Computed values

## C1 Cl14 Zr6 (Cmce, no. 64)
r²SCAN shifted to the HSE06 gap results
n∞: 2.43
high-frequency dielectric constant: 5.90
index of refraction n for 589 nm light: 3.17
birefringence Δn at long wavelengths: 0.064
birefringence at 589 nm: 0.444
threshold energy for direct absorption of 1 per micrometer: 1.99 eV

## C₂₆H₃₆MnN₂O₁₄ (P1̄, no. 2)
r²SCAN+rVV10 shifted to the HSE06 gap results
n∞: 1.66
high-frequency dielectric constant: 2.77
index of refraction n for 589 nm light: 1.69
birefringence Δn at long wavelengths: 0.306
birefringence at 589 nm: 0.336
Abbe number Vd: 36

## K4CeSm3S8 (R-3m)
r²SCAN+rVV10 shifted to the HSE06 gap results
n∞: 2.01
high-frequency dielectric constant: 4.05
index of refraction n for 589 nm light: 2.07
birefringence Δn at long wavelengths: 0.094
birefringence at 589 nm: 0.108
Abbe number Vd: 25

## Cs2KNa2ReO6 (C2/m)
r²SCAN shifted to the HSE06 gap results
n∞: 1.90
high-frequency dielectric constant: 3.63
index of refraction n for 589 nm light: 1.98
birefringence Δn at long wavelengths: 0.042
birefringence at 589 nm: 0.049
Abbe number Vd: 15